Calculated properties

a-In-Ga-O (cation ratio In:Ga = 1:1), O atom (bonded to 3 In and 1 Ga; 3.47 Å from the defect) at an O vacancy with one H 4.3 Å away (charge -1; as H on metal; the missing O was bonded to 1 In and 2 Ga; the metals nearest to the vacant site are Ga at 1.6 Å, Ga at 1.7 Å, In at 1.8 Å, Ga at 2.7 Å and Ga at 4.2 Å) by LAK on r²SCAN geometries (remark: such values missed their lab check; a learned potential made the glass; metals trap two of the electrons, and in HSE06 such forms are almost never as stable as charge +1) → ¹⁷O NMR quadrupolar coupling parameter C_Q -4.05 MHz
amorphous In-Ga oxide (In:Ga = 1:2), O atom (bonded to 2 In and 2 Ga at 1.85 to 2.34 Å), defect-free, quenched sample 6 by r2SCAN (remark: such values missed their lab check; a learned potential made the glass) → ¹⁷O NMR quadrupolar coupling parameter C_Q 2.99 MHz, quadrupolar asymmetry 0.40
a-In-Ga-O (cation ratio In:Ga = 2:1), O atom (bonded to 1 In and 2 Ga; 2.68 Å from the defect) at interstitial H (charge -1; as H on metal; nearest metals Ga at 1.6 Å, In at 2.3 Å, In at 2.9 Å, In at 3.5 Å and In at 3.6 Å) by LAK on r²SCAN geometries (remark: such values missed their lab check; a learned potential made the glass; usually not the lowest form at this charge; includes a lasting rearrangement of the glass) → ¹⁷O NMR quadrupolar coupling parameter C_Q 4.30 MHz
amorphous Ga-Zn oxide (Ga:Zn = 2:1), O atom (bonded to 3 Ga; 2.76 Å from the defect) at an O vacancy holding one H (charge -1; as H on metal; the missing O was bonded to 3 Ga; nearest metals Ga at 1.5 Å, Ga at 1.7 Å, Ga at 2.1 Å, Zn at 3.6 Å and Ga at 3.6 Å) by r2SCAN (remark: such values missed their lab check; a learned potential made the glass; metals trap two of the electrons) → ¹⁷O NMR quadrupolar coupling parameter C_Q 5.77 MHz, quadrupolar asymmetry 0.54
a-InGaZnO (In:Ga:Zn = 5:1:6), O atom (bonded to 2 In and 2 Zn; 2.96 Å from the defect) at an O vacancy (charge 0; the missing O was bonded to 1 In and 2 Zn; nearest metals In at 1.3 Å, Zn at 1.7 Å, Zn at 2.7 Å, Zn at 2.8 Å and Zn at 3.2 Å) by LAK on r²SCAN geometries (remark: such values missed their lab check; a learned potential made the glass; includes a lasting rearrangement of the glass; the sign means little, as η is near 1) → ¹⁷O NMR quadrupolar coupling parameter C_Q 3.65 MHz
a-InGaZnO (In:Ga:Zn = 5:1:3), O atom (bonded to 1 In, 1 Ga and 2 Zn; 3.21 Å from the defect) at an O vacancy holding one H (charge -1; as H on metal; the missing O was bonded to 2 In and 2 Zn; nearest metals In at 1.7 Å, In at 2.0 Å, Zn at 2.3 Å, Zn at 2.9 Å and Ga at 3.6 Å) by r2SCAN (remark: such values missed their lab check; a learned potential made the glass; it may ionize in a larger cell; metals trap two of the electrons, and in HSE06 such forms are almost never as stable as charge +1) → ¹⁷O NMR quadrupolar coupling parameter C_Q -3.40 MHz, quadrupolar asymmetry 0.48
a-Ga-Zn-O (cation ratio Ga:Zn = 5:1), O atom (bonded to 2 Ga and 1 Zn at 1.83 to 1.98 Å), pristine, quenched model 3 by HSE06 on r²SCAN geometries (remark: such values missed their lab check; a learned potential made the glass) → ¹⁷O NMR quadrupolar coupling parameter C_Q 4.86 MHz
a-InGaZnO (In:Ga:Zn = 1:3:6), O atom (bonded to 1 Ga and 3 Zn at 1.88 to 2.09 Å), pristine, quenched model 5 by r2SCAN (remark: such values missed their lab check; a learned potential made the glass) → ¹⁷O NMR quadrupolar coupling parameter C_Q 2.86 MHz, quadrupolar asymmetry 0.42
amorphous Ga-Zn oxide (Ga:Zn = 1:1), O atom (bonded to 3 Ga; 2.68 Å from the defect) at interstitial H (charge +1; as a hydroxyl; nearest metals Ga at 2.4 Å, Zn at 2.4 Å, Ga at 2.7 Å, Ga at 2.7 Å and Zn at 2.9 Å) by LAK on r²SCAN geometries (remark: such values missed their lab check; a learned potential made the glass; includes a lasting rearrangement of the glass) → ¹⁷O NMR quadrupolar coupling parameter C_Q 3.81 MHz
a-In-Zn-O (cation ratio In:Zn = 1:1), O atom (bonded to 1 In and 3 Zn; 3.32 Å from the defect) at interstitial H (charge +1; as a hydroxyl; nearest metals In at 2.4 Å, Zn at 2.4 Å, In at 2.7 Å, Zn at 2.7 Å and In at 2.7 Å) by HSE06 on r²SCAN geometries (remark: such values missed their lab check; a learned potential made the glass) → ¹⁷O NMR quadrupolar coupling parameter C_Q 2.28 MHz
a-InGaZnO (In:Ga:Zn = 3:1:1), O atom (bonded to 3 In and 1 Ga; 2.59 Å from the defect) at an O vacancy with one H 2.8 Å away (charge -1; as H on metal; the missing O was bonded to 3 In and 1 Ga; the metals nearest to the vacant site are Ga at 1.4 Å, In at 2.0 Å, In at 2.5 Å, In at 3.6 Å and Ga at 3.9 Å) by r2SCAN (remark: such values missed their lab check; a learned potential made the glass; metals trap two of the electrons, and in HSE06 such forms are almost never as stable as charge +1) → ¹⁷O NMR quadrupolar coupling parameter C_Q 2.80 MHz, quadrupolar asymmetry 0.37
a-InGaZnO (In:Ga:Zn = 1:2:1), O atom (bonded to 1 In and 2 Ga at 1.82 to 2.10 Å) (the 2nd highest in coupling of 3 such), pristine, quenched model 5 by HSE06 on r²SCAN geometries (remark: such values missed their lab check; a learned potential made the glass) → ¹⁷O NMR quadrupolar coupling parameter C_Q 5.71 MHz